Simulation summary

| formula | symmetry | theory | result |
|---|---|---|---|
| Ba2CuZrS5 | Cmc21 | r2SCAN+rVV10 | stiffness matrix element C44 10.8 GPa; stiffness matrix element C55 39.2 GPa; stiffness matrix element C66 32.3 GPa |
| Rh4Pt5Cu intermetallic | P4/mmm | DFT (r2SCAN) | stiffness matrix element C11 410 GPa; stiffness matrix element C12 151 GPa; stiffness matrix element C13 194 GPa; stiffness matrix element C33 325 GPa; stiffness matrix element C44 130 GPa; stiffness matrix element C66 86.8 GPa |
| Y4GeBiTe2 | P2/m | r2SCAN+rVV10 | stiffness matrix element C11 112 GPa; stiffness matrix element C12 32.3 GPa; stiffness matrix element C13 44.3 GPa; stiffness matrix element C22 120 GPa; stiffness matrix element C23 46.7 GPa; stiffness matrix element C33 105 GPa |
| potassium copper hafnium sulfide KCuHfS3 | Cmcm | DFT (r2SCAN) | stiffness matrix element C11 131 GPa; stiffness matrix element C12 19.5 GPa; stiffness matrix element C13 18.2 GPa; stiffness matrix element C22 53.0 GPa; stiffness matrix element C23 17.3 GPa; stiffness matrix element C33 156 GPa |